Computed values

According to DFT-PBE, the neutral point defect V_{O} (next to 2 Ge and 1 W) in orthorhombic WGe2SiO8 [Immm, orthorhombic] (supercell of 24 atoms) has a mean outward shift of the defect site's first shell of neighbours of -0.127 Å and a largest shift of a host atom of 0.701 Å.

At the DFT (r2SCAN) level, the neutral point defect Hf_{Zr} in orthorhombic YHf2Zr [Pmm2, orthorhombic] (supercell of 32 atoms) shows a mean outward shift of the defect site's first shell of neighbours of -0.010 Å and a largest shift of a host atom of 0.017 Å.